Computed values

Crystal	Space group	Case	Functional	Result
AgGa5Mg6	Cmmm, #65	-	r2SCAN	interband imaginary permittivity ε″ at 0.5 eV 101; interband imaginary permittivity ε″ at 0.75 eV 48; interband imaginary permittivity ε″ at 1 eV 37; interband imaginary permittivity ε″ at 1.25 eV 35; interband imaginary permittivity ε″ at 1.5 eV 18; interband imaginary permittivity ε″ at 2 eV 12
Mg3In	I4/mmm	-	r2SCAN	average Bader volume per Mg atom 11.3 Å³; average Bader volume per In atom 55.6 Å³
Nb5Sb2Ta	P-4m2, #115	Mössbauer signal from 121Sb nuclei	r2SCAN	antimony isomer shift referenced to InSb 3.39 mm/s; Sb quadrupole coupling constant 0.40 mm/s; electric field gradient V_zz at Sb -0.91 ×10²¹ V/m²; quadrupole asymmetry parameter for antimony 0.85
I6KRb2Sc	Fm-3m, #225	-	r2SCAN+rVV10	nearest-neighbour Sc–I distance 2.86 Å; nearest-neighbour K–I distance 3.25 Å; nearest-neighbour Rb–I distance 4.32 Å